- atomic Cl coadsorbed with a pre-existing CO adlayer (3.0 nm⁻²) on Si-terminated Mo3Si(110), 1.35 nm² cell: rev-vdW-DF2 shortest bond from adsorbate Cl to surface Si 2.20 Å, shortest bond from adsorbate Cl to surface Mo 2.76 Å
- Cl* on Si-terminated NbSi2(10-12) pre-covered with 13.7 Si nm⁻², 1.53 nm² cell: rev-vdW-DF2 (remark: the surface itself rearranges; the layer has a lower arrangement that the search missed) shortest bond from adsorbate Cl to surface Si 2.11 Å